## CuInSe$_{2}$(110) deposited on cubic CdS(110)
r2SCAN+rVV10 results
interfacial separation energy per unit area: 1.10 J m-2
shortest interatomic distance across the interface: 2.26 Å
interface dipole: -0.01 eV

## BeO(10-10) deposited on MnPS$_{3}$(001)
r2SCAN+rVV10 results
work of separation (WoS): 0.31 J m-2
shortest interatomic distance across the interface: 3.06 Å
interface dipole: 0.07 eV